Computed values

triclinic Be10ZnCdO12 [P1, #1], biaxially strained by +2% in the (010) plane
functional: DFT (PBE)
strain energy per atom: 6.379 meV per atom
⟨σ∥⟩ (tension positive): 6.361 GPa

monoclinic Nb2W2As3P5 [Cm, #8], uniaxial [010] strain of +1%
functional: PET-OMat-S (machine-learned potential)
strain energy per atom: 1.107 meV per atom
uniaxial stress (+ tensile, − compressive): 2.046 GPa

α-AlAsO4, uniaxial [0001] strain of -0.8%
functional: DFT (PBE)
strain energy per atom: 0.242 meV per atom
uniaxial stress (+ tensile, − compressive): -0.580 GPa

monoclinic Mg2SnGeO6 [Cm, #8], biaxially strained by +1.6% in the (100) plane, cell otherwise fixed
functional: rigid-ion Morse (force field)
strain energy per atom: 5.213 meV per atom
⟨σ∥⟩ (tension positive): 4.198 GPa

InGaSe3, freestanding sheet, in-plane uniaxial ε = +1%, ⊥ shortest lattice translation
functional: DFT (PBE)
strain energy per atom: 0.517 meV per atom
2D uniaxial stress σ (positive in tension): 0.653 N/m

Cu2S [Pn-3m], +1.5% biaxial strain in the (001) plane
functional: DFT (PBEsol)
strain energy per atom: 0.228 meV per atom
⟨σ∥⟩ (tension positive): 0.135 GPa

orthorhombic BaTiO3 [Amm2, #38], biaxially strained by -1.6% in the (001) plane
functional: rigid-ion Morse (force field)
remark: doubtful
strain energy per atom: 7.381 meV per atom
⟨σ∥⟩ (tension positive): -5.904 GPa

rutile GeO2 [P42/mnm, #136], biaxially strained by -0.5% in the (001) plane
functional: PET-MAD-S 1.6 (machine-learned potential)
strain energy per atom: 0.566 meV per atom
⟨σ∥⟩ (tension positive): -1.972 GPa

monoclinic GaAl2N3 [Cm, #8], biaxially strained by +0.5% in the (001) plane
functional: MACE-MPA-0 (machine-learned potential)
strain energy per atom: 0.586 meV per atom
⟨σ∥⟩ (tension positive): 1.676 GPa

TiNb2MoCo8 [P-4m2], -2% biaxial strain in the (100) plane
functional: PET-OMat-S (machine-learned potential)
strain energy per atom: 12.93 meV per atom
⟨σ∥⟩ (tension positive): -8.799 GPa

cubic BaZrO3, biaxially strained by -1.2% in the (110) plane
functional: rigid-ion Morse (force field)
strain energy per atom: 4.709 meV per atom
⟨σ∥⟩ (tension positive): -4.343 GPa

LaSbTe [P4/nmm], +1.6% biaxial strain in the (110) plane, other dimensions held
functional: PET-OMat-S (machine-learned potential)
strain energy per atom: 5.845 meV per atom
⟨σ∥⟩ (tension positive): 1.796 GPa

tetragonal ScGeSbTe4 [I-4m2, #119], biaxially strained by +1.5% in the (001) plane, cell otherwise fixed
functional: PET-OMAD-S (machine-learned potential)
strain energy per atom: 5.425 meV per atom
⟨σ∥⟩ (tension positive): 1.909 GPa

BaSrTi2O6 [Amm2], +1.2% biaxial strain in the (001) plane
functional: rigid-ion Morse (force field)
remark: doubtful
strain energy per atom: 3.795 meV per atom
⟨σ∥⟩ (tension positive): 3.997 GPa

trigonal MgCdZn2S4 [P3m1, #156], uniaxial [11-20] strain of +0.75%
functional: SevenNet-l3i5 (machine-learned potential)
strain energy per atom: 0.234 meV per atom
uniaxial stress (+ tensile, − compressive): 0.445 GPa

monoclinic RuCo4Cu [C2/m, #12], uniaxial [100] strain of -1.2%
functional: MACE-MPA-0 (machine-learned potential)
strain energy per atom: 1.564 meV per atom
uniaxial stress (+ tensile, − compressive): -3.548 GPa

rock-salt GdS, biaxially strained by -1.5% in the (11-20) plane
functional: SevenNet-0 (machine-learned potential)
strain energy per atom: 4.092 meV per atom
⟨σ∥⟩ (tension positive): -2.030 GPa

orthorhombic AgAu2 [Immm, #71], biaxially strained by -4.5% in the (001) plane
functional: PET-OMat-S (machine-learned potential)
strain energy per atom: 26.09 meV per atom
⟨σ∥⟩ (tension positive): -4.864 GPa

CuIn2Sn2 [C2/c], -3% uniaxial strain along [010]
functional: MACE-MPA-0 (machine-learned potential)
strain energy per atom: 2.646 meV per atom
uniaxial stress (+ tensile, − compressive): -1.182 GPa

TaWC2 [R-3m], +2.4% uniaxial strain along [0001]
functional: PET-OMat-S (machine-learned potential)
strain energy per atom: 7.306 meV per atom
uniaxial stress (+ tensile, − compressive): 8.822 GPa

GeGa2Te4 [R-3m], +2.4% biaxial strain in the (0001) plane
functional: rev-vdW-DF2
remark: doubtful
strain energy per atom: 6.415 meV per atom

YF3 [Pnma], +4.5% biaxial strain in the (001) plane
functional: DFT (PBE)
strain energy per atom: 17.84 meV per atom
⟨σ∥⟩ (tension positive): 4.878 GPa

trigonal CdZnO2 [P3m1, #156], biaxially strained by -1.5% in the (0001) plane
functional: DFT (PBEsol)
strain energy per atom: 2.911 meV per atom
⟨σ∥⟩ (tension positive): -2.109 GPa

Cs3Rb3O2Br2 [Fmmm], +3% biaxial strain in the (001) plane, other dimensions held
functional: DFT (PBE)
strain energy per atom: 7.217 meV per atom
⟨σ∥⟩ (tension positive): 0.985 GPa

cristobalite-type BPO4, uniaxial [110] strain of -0.5%
functional: MACE-MPA-0 (machine-learned potential)
strain energy per atom: 0.084 meV per atom
uniaxial stress (+ tensile, − compressive): -0.479 GPa

tetragonal In5PAs4 [I-4, #82], uniaxial strain ∥ [100]: -3%, transverse dimensions constant
functional: DFT-LDA
strain energy per atom: 7.666 meV per atom
uniaxial stress (+ tensile, − compressive): -2.948 GPa

MoS2, sheet, +1% biaxial strain in its plane
functional: PET-OMat-S (machine-learned potential)
strain energy per atom: 2.099 meV per atom
avg. in-plane σ2D (tension > 0): 1.070 N/m

trigonal Hg3Zn3S5Se [P3m1, #156], biaxially strained by +2% in the (0001) plane, cell otherwise fixed
functional: WC
strain energy per atom: 7.369 meV per atom
⟨σ∥⟩ (tension positive): 2.436 GPa

FePtNi2 [P-6m2], +2.4% uniaxial strain along [1-100], other dimensions held
functional: EAM (force field)
strain energy per atom: 4.645 meV per atom
uniaxial stress (+ tensile, − compressive): 5.087 GPa

Fe6SnGe2Si3 [P3m1], +2.4% uniaxial strain along [0001]
functional: SevenNet-0 (machine-learned potential)
strain energy per atom: 3.658 meV per atom
uniaxial stress (+ tensile, − compressive): 3.689 GPa

orthorhombic GeSi2O6 [C222, #21], uniaxial [001] strain of -2.25%
functional: PBE+D3(BJ)
strain energy per atom: 1.516 meV per atom
uniaxial stress (+ tensile, − compressive): -1.420 GPa

BaCa2Ti3O9 [Cmmm], +1% biaxial strain in the (100) plane
functional: DFT (PBEsol)
strain energy per atom: 2.367 meV per atom
⟨σ∥⟩ (tension positive): 3.489 GPa